Simulation summary

Re3B [Cmcm, #63] by rVV10 (remark: from a calculation that gave no moduli) → elastic tensor component C11 568 GPa, elastic tensor component C12 249 GPa, elastic tensor component C13 247 GPa, elastic tensor component C33 522 GPa, elastic tensor component C44 -42.5 GPa, elastic tensor component C66 226 GPa